rhombohedral Sr$_{2}$Pd$_{3}$In [R-3m, No. 166]
functional: r²SCAN
volumetric mass density: 7.66 g/cm³
energy relative to competing phases: 20 meV per atom
total density of states (TDOS) at E$_{F}$: 0.44 per eV per atom

cubic CoNi$_{7}$ [Fm-3m, No. 225]
functional: r²SCAN
volumetric mass density: 9.23 g/cm³
energy relative to competing phases: 11 meV per atom
E$_{coh}$ per atom: 4.66 eV per atom
total density of states (TDOS) at E$_{F}$: 1.00 per eV per atom

tetragonal Ca$_{4}$LaTe$_{5}$ [I4/mmm, No. 139]
functional: PBEsol
volumetric mass density: 4.95 g/cm³
energy relative to competing phases: 16 meV per atom
total density of states (TDOS) at E$_{F}$: 0.20 per eV per atom

monoclinic CuGeSiP$_{3}$ [Cc, No. 9]
functional: r²SCAN+rVV10
volumetric mass density: 3.89 g/cm³
energy relative to competing phases: 2 meV per atom
E$_{coh}$ per atom: 4.14 eV per atom

cubic PtAg$_{7}$ [Fm-3m, No. 225]
functional: r²SCAN
volumetric mass density: 11.67 g/cm³
energy relative to competing phases: -5 meV per atom
E$_{coh}$ per atom: 3.25 eV per atom
total density of states (TDOS) at E$_{F}$: 0.21 per eV per atom

monoclinic YRe$_{2}$SiC [C2/m, No. 12]
functional: r²SCAN
volumetric mass density: 10.72 g/cm³
energy relative to competing phases: -30 meV per atom
E$_{coh}$ per atom: 6.84 eV per atom
total density of states (TDOS) at E$_{F}$: 0.41 per eV per atom

orthorhombic Sr$_{2}$O(CN$_{2}$) [Ibam, No. 72]
functional: rev-vdW-DF2
volumetric mass density: 3.94 g/cm³
energy relative to competing phases: 59 meV per atom

monoclinic InRuO$_{4}$ [P2$_{1}$/c, No. 14]
functional: r²SCAN
volumetric mass density: 6.61 g/cm³
energy relative to competing phases: 5 meV per atom
E$_{coh}$ per atom: 4.71 eV per atom

kesterite-type Cu$_{2}$ZnSiTe$_{4}$
functional: r²SCAN+rVV10
volumetric mass density: 5.80 g/cm³
energy relative to competing phases: 8 meV per atom
E$_{coh}$ per atom: 3.31 eV per atom
lab value: Cu2ZnSiTe4 (tetragonal): density = 5.795 g/cm³ (from X-ray cell)

tetragonal Sr$_{2}$MnZn$_{2}$As$_{2}$O$_{2}$ [I4/mmm, No. 139]
functional: r²SCAN
volumetric mass density: 5.67 g/cm³
energy relative to competing phases: 10 meV per atom
E$_{coh}$ per atom: 3.91 eV per atom
total density of states (TDOS) at E$_{F}$: 0.06 per eV per atom

hexagonal Sr$_{2}$Rh$_{12}$Si$_{7}$ [P-6, No. 174]
functional: r²SCAN
volumetric mass density: 8.43 g/cm³
energy relative to competing phases: -9 meV per atom
E$_{coh}$ per atom: 5.71 eV per atom
total density of states (TDOS) at E$_{F}$: 0.48 per eV per atom

monoclinic Sc$_{5}$ZrN$_{4}$ [C2/m, No. 12]
functional: r²SCAN
volumetric mass density: 4.38 g/cm³
energy relative to competing phases: 69 meV per atom
E$_{coh}$ per atom: 6.19 eV per atom
total density of states (TDOS) at E$_{F}$: 0.39 per eV per atom

rhombohedral Cs$_{3}$Au$_{3}$As$_{2}$ [R-3m, No. 166]
functional: r²SCAN+rVV10
volumetric mass density: 7.32 g/cm³
energy relative to competing phases: -56 meV per atom
E$_{coh}$ per atom: 3.08 eV per atom

rhombohedral Cs$_{2}$AgCd [R3m, No. 160]
functional: vdW-DF3-opt2
volumetric mass density: 3.95 g/cm³
energy relative to competing phases: 5 meV per atom
total density of states (TDOS) at E$_{F}$: 0.68 per eV per atom

Ca2AgGa7 [P-4m2]
functional: r²SCAN
volumetric mass density: 5.67 g/cm³
energy relative to competing phases: -2 meV per atom
E$_{coh}$ per atom: 3.11 eV per atom
total density of states (TDOS) at E$_{F}$: 0.23 per eV per atom

monoclinic CaSc$_{2}$Te$_{4}$ [P2/m, No. 10]
functional: r²SCAN+rVV10
volumetric mass density: 4.88 g/cm³
energy relative to competing phases: 19 meV per atom
E$_{coh}$ per atom: 4.51 eV per atom